Computed values

Calculations on Ti on the Mo site (site 1 of 2) in δ3-MoN (on 1 of 16 sublattice sites) with LDA yield a DOS within ~0.4 eV of EF of 0.420 states/eV per atom.

With PBEsol, we obtain for TaMo2N3 (Pmm2) a DOS within ~0.4 eV of EF of 0.435 states/eV per atom.